Q: What does r2SCAN+rVV10//rev-vdW-DF2 give for the reaction 5 Ti(CH3)2Cp2(g) + 9 SiH2I2(g) → Ti5Si3(s) + 10 CpH(g) + 6 SiHI3(g) + 5 C2H4(g) + 6 H2(g) (remark: this method missed its lab check, putting depositions too far uphill)?
A: The electronic energy change of the reaction, ΔE is 9.84 eV, the reaction free energy ΔG(T = 200 °C, pi = 1 bar for each gas) is 0.55 eV, the reaction free energy ΔG(T = 300 °C, pi = 1 bar for each gas) is -1.23 eV and the reaction free energy ΔG(T = 400 °C, pi = 1 bar for each gas) is -2.98 eV.

Q: What does RPBE//rev-vdW-DF2 give for the reaction Co(acac)2(g) + CH3CH(CH3)OH(g) → Co(s) + CH3C(CH3)O(g) + 4 C2H4(g) + 2 CO2(g) (acac: acetylacetonate) (remark: this method missed its lab check, putting depositions too far uphill)?
A: The electronic energy change of the reaction, ΔE is 1.28 eV, the reaction free energy ΔG(T = 200 °C, pi = 1 bar for each gas) is -2.92 eV, the reaction free energy ΔG(T = 300 °C, pi = 1 bar for each gas) is -3.71 eV and the reaction free energy ΔG(T = 400 °C, pi = 1 bar for each gas) is -4.49 eV.

Q: What does r2SCAN+rVV10//rev-vdW-DF2 give for the reaction Cu(acac)2(g) + 2 Al(CH3)3(g) → Cu(s) + 2 Al(acac)(CH3)2(g) + 2 CH3(g) (acac: acetylacetonate) (remark: this method missed its lab check, putting depositions too far uphill)?
A: The electronic energy change of the reaction, ΔE is -2.00 eV, the reaction free energy ΔG(T = 200 °C, pi = 1 bar for each gas) is -2.58 eV, the reaction free energy ΔG(T = 300 °C, pi = 1 bar for each gas) is -2.68 eV and the reaction free energy ΔG(T = 400 °C, pi = 1 bar for each gas) is -2.78 eV.

Q: What does optB88-vdW//rev-vdW-DF2 give for the reaction 2 MoOCl4(g) + 2 SiH4(g) → MoSi2(s) + MoO2Cl2(g) + 3 Cl2(g) + 4 H2(g) (remark: this method missed its lab check, putting depositions too far uphill)?
A: The electronic energy change of the reaction, ΔE is 5.11 eV, the reaction free energy ΔG(T = 200 °C, pi = 1 bar for each gas) is 2.76 eV, the reaction free energy ΔG(T = 300 °C, pi = 1 bar for each gas) is 2.31 eV and the reaction free energy ΔG(T = 400 °C, pi = 1 bar for each gas) is 1.85 eV.

Q: What does RPBE//rev-vdW-DF2 give for the reaction Ni(CH2CHCH2)Cp(g) → Ni(s) + CpH(g) + 1/2 CH2CHCHCH2(g) + 1/2 C2H2(g) (remark: this method missed its lab check, putting depositions too far uphill)?
A: The electronic energy change of the reaction, ΔE is 0.67 eV, the reaction free energy ΔG(T = 200 °C, pi = 1 bar for each gas) is -0.16 eV, the reaction free energy ΔG(T = 300 °C, pi = 1 bar for each gas) is -0.32 eV and the reaction free energy ΔG(T = 400 °C, pi = 1 bar for each gas) is -0.48 eV.

Task: estimate the r2SCAN+rVV10//rev-vdW-DF2 result for the reaction Mo(N(CH3)2)4(g) + 4 NH3(g) → Mo(s) + 8 HCN(g) + 14 H2(g) (remark: this method missed its lab check, putting depositions too far uphill).
Answer: electronic energy change of the reaction, ΔE 18.45 eV, reaction free energy ΔG(T = 200 °C, pi = 1 bar for each gas) 4.22 eV, reaction free energy ΔG(T = 300 °C, pi = 1 bar for each gas) 1.94 eV and reaction free energy ΔG(T = 400 °C, pi = 1 bar for each gas) -0.37 eV

Task: estimate the RPBE//rev-vdW-DF2 result for the overall reaction WCl6(g) + 3 Al(CH3)3(g) → W(s) + 3 Al(CH3)Cl2(g) + 3 C2H6(g) (remark: this method missed its lab check, putting depositions too far uphill).
Answer: electronic energy change of the reaction, ΔE -7.36 eV, reaction free energy ΔG(T = 200 °C, pi = 1 bar for each gas) -8.07 eV, reaction free energy ΔG(T = 300 °C, pi = 1 bar for each gas) -8.26 eV and reaction free energy ΔG(T = 400 °C, pi = 1 bar for each gas) -8.43 eV

Q: What does r2SCAN+rVV10//rev-vdW-DF2 give for the reaction RhCp(CO)2(g) + 11/12 O3(g) → Rh(s) + 3/4 CpH(g) + 5/4 CO2(g) + 2 CO(g) + 1/4 H2O(g) (remark: this method missed its lab check, putting depositions too far uphill)?
A: The electronic energy change of the reaction, ΔE is -5.81 eV, the reaction free energy ΔG(T = 200 °C, pi = 1 bar for each gas) is -7.42 eV, the reaction free energy ΔG(T = 300 °C, pi = 1 bar for each gas) is -7.74 eV and the reaction free energy ΔG(T = 400 °C, pi = 1 bar for each gas) is -8.06 eV.

Task: estimate the optB88-vdW//rev-vdW-DF2 result for the reaction Pt(CH3)2(CO)2(g) + 7 H2O2(g) → Pt(s) + 2 CO2(g) + 2 CO(g) + 10 H2O(g) (remark: this method missed its lab check, putting depositions too far uphill).
Answer: electronic energy change of the reaction, ΔE -20.83 eV, reaction free energy ΔG(T = 200 °C, pi = 1 bar for each gas) -24.75 eV, reaction free energy ΔG(T = 300 °C, pi = 1 bar for each gas) -25.52 eV and reaction free energy ΔG(T = 400 °C, pi = 1 bar for each gas) -26.27 eV

Q: What does optB88-vdW//rev-vdW-DF2 give for the reaction 5/2 Zr(N(CH3)2)4(g) + 2 AlCl3(g) → ZrAl2(s) + 3/2 ZrCl4(g) + 10 CH3NCH2(g) + 5 H2(g) (remark: this method missed its lab check, putting depositions too far uphill)?
A: The electronic energy change of the reaction, ΔE is 12.97 eV, the reaction free energy ΔG(T = 200 °C, pi = 1 bar for each gas) is 3.42 eV, the reaction free energy ΔG(T = 300 °C, pi = 1 bar for each gas) is 1.77 eV and the reaction free energy ΔG(T = 400 °C, pi = 1 bar for each gas) is 0.11 eV.

Q: What does r2SCAN+rVV10//rev-vdW-DF2 give for the reaction 13/3 Al(CH3)3(g) + ZrF4(g) → ZrAl3(s) + 4/3 AlF3(g) + 13/2 C2H6(g) (remark: this method missed its lab check, putting depositions too far uphill)?
A: The electronic energy change of the reaction, ΔE is -4.81 eV, the reaction free energy ΔG(T = 200 °C, pi = 1 bar for each gas) is -4.24 eV, the reaction free energy ΔG(T = 300 °C, pi = 1 bar for each gas) is -4.22 eV and the reaction free energy ΔG(T = 400 °C, pi = 1 bar for each gas) is -4.18 eV.

Q: What does RPBE//rev-vdW-DF2 give for the reaction TiBr4(g) + 3 SiH3N(CH3)2(g) → TiSi(s) + 3 HN(CH3)2(g) + 2 SiBr2(g) + 3 H2(g) (remark: this method missed its lab check, putting depositions too far uphill)?
A: The electronic energy change of the reaction, ΔE is 3.19 eV, the reaction free energy ΔG(T = 200 °C, pi = 1 bar for each gas) is 0.77 eV, the reaction free energy ΔG(T = 300 °C, pi = 1 bar for each gas) is 0.27 eV and the reaction free energy ΔG(T = 400 °C, pi = 1 bar for each gas) is -0.23 eV.

Task: estimate the r2SCAN+rVV10//rev-vdW-DF2 result for the reaction Co(iPr-amd)2(g) + 2 SiH4(g) → CoSi2(s) + 2 HiPr-amd(g) + 3 H2(g) (HiPr-amd: N,N'-diisopropylacetamidine, iPr-amd: N,N'-diisopropylacetamidinate) (remark: this method missed its lab check, putting depositions too far uphill).
Answer: electronic energy change of the reaction, ΔE -2.99 eV, reaction free energy ΔG(T = 200 °C, pi = 1 bar for each gas) -4.15 eV, reaction free energy ΔG(T = 300 °C, pi = 1 bar for each gas) -4.40 eV and reaction free energy ΔG(T = 400 °C, pi = 1 bar for each gas) -4.66 eV

Q: What does rev-vdW-DF2 give for the reaction HfF4(g) + 2 Si2H6(g) → HfSi2(s) + 2 SiF2(g) + 6 H2(g) (remark: this method missed its lab check, putting depositions too far uphill)?
A: The electronic energy change of the reaction, ΔE is 1.85 eV, the reaction free energy ΔG(T = 200 °C, pi = 1 bar for each gas) is -1.05 eV, the reaction free energy ΔG(T = 300 °C, pi = 1 bar for each gas) is -1.60 eV and the reaction free energy ΔG(T = 400 °C, pi = 1 bar for each gas) is -2.15 eV.

Q: What does rev-vdW-DF2 give for the reaction 1/2 Al(CH3CH(CH2)CH3)3(g) + IrCl(CO)3(g) → Ir(s) + 1/2 Al(CH3CH(CH2)CH3)Cl2(g) + CH3C(CH2)CH3(g) + 3 CO(g) + 1/2 H2(g) (remark: this method missed its lab check, putting depositions too far uphill)?
A: The electronic energy change of the reaction, ΔE is 1.52 eV, the reaction free energy ΔG(T = 200 °C, pi = 1 bar for each gas) is -1.15 eV, the reaction free energy ΔG(T = 300 °C, pi = 1 bar for each gas) is -1.64 eV and the reaction free energy ΔG(T = 400 °C, pi = 1 bar for each gas) is -2.13 eV.

Task: estimate the optB88-vdW//rev-vdW-DF2 result for the reaction 2 Ru(Me-amd)2(CO)2(g) + 3 SiH4(g) → Ru2Si3(s) + 4 CH3NCCH2(g) + 4 HCN(g) + 4 CO(g) + 12 H2(g) (Me-amd: N,N'-dimethylacetamidinate) (remark: this method missed its lab check, putting depositions too far uphill).
Answer: electronic energy change of the reaction, ΔE 14.54 eV, reaction free energy ΔG(T = 200 °C, pi = 1 bar for each gas) -0.32 eV, reaction free energy ΔG(T = 300 °C, pi = 1 bar for each gas) -2.93 eV and reaction free energy ΔG(T = 400 °C, pi = 1 bar for each gas) -5.56 eV

Task: estimate the r2SCAN+rVV10//rev-vdW-DF2 result for the reaction Ru(dmbd)(CO)3(g) + 2 CH3CH2OH(g) → Ru(s) + 2 CH3CHO(g) + 2 CH3CCH(g) + 3 HCHO(g) (dmbd: 2,3-dimethylbutadiene) (remark: this method missed its lab check, putting depositions too far uphill).
Answer: electronic energy change of the reaction, ΔE 7.86 eV, reaction free energy ΔG(T = 200 °C, pi = 1 bar for each gas) 4.17 eV, reaction free energy ΔG(T = 300 °C, pi = 1 bar for each gas) 3.52 eV and reaction free energy ΔG(T = 400 °C, pi = 1 bar for each gas) 2.87 eV

Q: What does RPBE//rev-vdW-DF2 give for the reaction IrCp(CO)2(g) + 15/7 AlH(CH3)2(g) → IrAl(s) + 8/7 AlCp(g) + 2 CO(g) + 25/7 CH4(g) (remark: this method missed its lab check, putting depositions too far uphill)?
A: The electronic energy change of the reaction, ΔE is -2.74 eV, the reaction free energy ΔG(T = 200 °C, pi = 1 bar for each gas) is -4.23 eV, the reaction free energy ΔG(T = 300 °C, pi = 1 bar for each gas) is -4.57 eV and the reaction free energy ΔG(T = 400 °C, pi = 1 bar for each gas) is -4.88 eV.

Q: What does r2SCAN+rVV10//rev-vdW-DF2 give for the reaction TiF4(g) + 11/4 Si3H8(g) → TiSi2(s) + 1/2 SiF2(g) + 3 SiH3F(g) + H2(g) + 11/4 SiH4(g) (remark: this method missed its lab check, putting depositions too far uphill)?
A: The electronic energy change of the reaction, ΔE is -0.50 eV, the reaction free energy ΔG(T = 200 °C, pi = 1 bar for each gas) is -2.19 eV, the reaction free energy ΔG(T = 300 °C, pi = 1 bar for each gas) is -2.51 eV and the reaction free energy ΔG(T = 400 °C, pi = 1 bar for each gas) is -2.82 eV.

Task: estimate the optB88-vdW//rev-vdW-DF2 result for the reaction 12 ScSi(s) + [Sc(N(CH3)2)3]2(g) → 8 ScH2(s) + 6 ScN(s) + 12 SiC(s) + 10 H2(g) (remark: this method missed its lab check, putting depositions too far uphill).
Answer: electronic energy change of the reaction, ΔE -20.53 eV, reaction free energy ΔG(T = 200 °C, pi = 1 bar for each gas) -27.10 eV, reaction free energy ΔG(T = 300 °C, pi = 1 bar for each gas) -27.67 eV and reaction free energy ΔG(T = 400 °C, pi = 1 bar for each gas) -28.29 eV

Task: estimate the rev-vdW-DF2 result for the reaction 3 HfBr4(g) + 9/2 N2H4(g) → Hf3N4(s) + 3/2 N2(g) + 12 HBr(g) + 2 NH3(g) (remark: this method missed its lab check, putting depositions too far uphill).
Answer: electronic energy change of the reaction, ΔE 1.92 eV, reaction free energy ΔG(T = 200 °C, pi = 1 bar for each gas) -4.34 eV, reaction free energy ΔG(T = 300 °C, pi = 1 bar for each gas) -5.29 eV and reaction free energy ΔG(T = 400 °C, pi = 1 bar for each gas) -6.25 eV

Task: estimate the rev-vdW-DF2 result for the reaction Sc(Me-amd)Cp2(g) + 3 AlH3(N(CH3)3)(g) → Al3Sc(s) + 30/11 CpH(g) + 24/11 N(CH3)3(g) + 31/11 HCN(g) + 89/11 H2(g) (Me-amd: N,N'-dimethylacetamidinate) (remark: this method missed its lab check, putting depositions too far uphill).
Answer: electronic energy change of the reaction, ΔE 8.96 eV, reaction free energy ΔG(T = 200 °C, pi = 1 bar for each gas) 0.25 eV, reaction free energy ΔG(T = 300 °C, pi = 1 bar for each gas) -1.30 eV and reaction free energy ΔG(T = 400 °C, pi = 1 bar for each gas) -2.85 eV

Task: estimate the rev-vdW-DF2 result for the reaction NiCp2(g) + SiCl4(g) + 3 H2(g) → NiSi(s) + 2 CpH(g) + 4 HCl(g) (remark: this method missed its lab check, putting depositions too far uphill).
Answer: electronic energy change of the reaction, ΔE 1.03 eV, reaction free energy ΔG(T = 200 °C, pi = 1 bar for each gas) 0.26 eV, reaction free energy ΔG(T = 300 °C, pi = 1 bar for each gas) 0.07 eV and reaction free energy ΔG(T = 400 °C, pi = 1 bar for each gas) -0.11 eV

Task: estimate the optB88-vdW//rev-vdW-DF2 result for the reaction 2 Ni(iPr-amd)2(g) + 5 Al(CH3)3(g) → Ni2Al3(s) + 2 Al(iPr-amd)(CH3)2(g) + 2 CH3CHCH2(g) + 2 CH3CCH(g) + 2 CH3CN(g) + 2 CH2NH(g) + 4 C2H2(g) + 23/2 H2(g) + CH4(g) (iPr-amd: N,N'-diisopropylacetamidinate) (remark: this method missed its lab check, putting depositions too far uphill).
Answer: electronic energy change of the reaction, ΔE 15.16 eV, reaction free energy ΔG(T = 200 °C, pi = 1 bar for each gas) 0.06 eV, reaction free energy ΔG(T = 300 °C, pi = 1 bar for each gas) -2.50 eV and reaction free energy ΔG(T = 400 °C, pi = 1 bar for each gas) -5.08 eV